Computed values

crystal  space group  functional  workfunction [eV]
HfSiS(001) surface  No. 129  r2SCAN meta-GGA  4.69